Simulation summary

Task: estimate the HSE result for La on Zr's site in a stack of orthorhombic Hf0.5Zr0.5O2 between W(001) electrodes with 6.0 more O per nm² (2.7 Å from the outer electrode plane, interface 1, nearest neighbours 7 O, 7.5×10¹³ per cm²) (remark: one site in one model; includes a wider rearrangement of the stack; another form of the defect shifts it differently; only its sign was checked against measurements).
Answer: ΔΦ_e, positive for increasing effective work function -0.19 eV

Task: estimate the r²SCAN result for Moᵢ in wurtzite aluminum nitride (P6₃mc) (charge-neutral).
Answer: Mo-N bond length (3 nearest N atoms) 2.21 angstrom, Mo–N stretching force constant for the 3 nearest N neighbors 12.7 eV/Å², Mo-Al bond length (3 nearest Al atoms) 2.26 angstrom, Mo–Al stretching force constant for the 3 nearest Al neighbors 15.1 eV/Å², distance from Mo to each of its 4th through 6th closest N neighbors 2.32 angstrom and Mo–N stretching force constant for the 4th to 6th nearest N atoms 6.1 eV/Å²